First-principles data

CH₃OH* → CH₃O* + H* on ethylbenzene-precovered Mo(321) (1.2 molecules/nm²), 1.67 nm² cell, PhEt: ethylbenzene; harmonic transition-state theory on rev-vdW-DF2 (remark: this method missed its lab check on clean surfaces' barriers; any barrier to entering the layer is left out); log₁₀ of the reaction probability per gas-surface collision at 300 °C, without blocking by the layer: 0.0